Computed values

Within LDA, CdMn₃Se₂Te₂ [R3m] (1 GPa) (remark: not the ground state) is found to have a density of states within about 0.2 eV of the Fermi level of 0.383 states/eV per atom, a spin polarisation near the Fermi level of -71.42 % and a largest spin moment on one atom of 4.737 μB.